Simulation summary

## beta-gallium oxide, Li_Ga, charge +1, spin 3/2, on the Ga site with 4 O at a mean 1.84 Å, about Cs symmetry, nucleus: Li with 4 O at 1.81 to 1.93 Å, part of the defect, 1.93 Å from the atom with the most spin
DD-PBE0 on HSE06 geometries results
remark: the ground state is unsure
isotropic ⁷Li hyperfine coupling a: -3.41 MHz
axial ⁷Li hyperfine coupling b (A∥ = a + 2b): -0.66 MHz
quadrupole coupling eQVzz/h of ⁷Li: 0.19 MHz
net spin on the atom (in its Voronoi cell): -0.008 electrons

## zinc oxide, Liᵢ–N_O complex, charge +1, spin 1/2, about Cs symmetry, nucleus: Li with 3 O at 1.92 to 1.94 Å and 6 Zn at 2.38 to 2.48 Å, part of the defect, 2.45 Å from the atom with the most spin
DD-PBE0 on HSE06 geometries results
isotropic ⁷Li hyperfine coupling a: -1.88 MHz
axial ⁷Li hyperfine coupling b (A∥ = a + 2b): 1.50 MHz
quadrupole coupling eQVzz/h of ⁷Li: -0.16 MHz
net spin on the atom (in its Voronoi cell): 0.001 electrons